Computed values

Within r²SCAN, RhSn [P6/mmm] is found to have a bulk modulus of 150 GPa.

Within r2SCAN+U, Ba2 Mn1 O4 [#139] is found to have a bulk modulus of 109 GPa.